Calculated properties

At the rVV10 level, Ga₃Al₃TeSe₂S₃ [P31m] (-2% biaxial strain in the (0001) plane) (remark: without LO-TO splitting) shows a highest phonon wavenumber at q = 0 (without LO–TO splitting) of 413 cm⁻¹.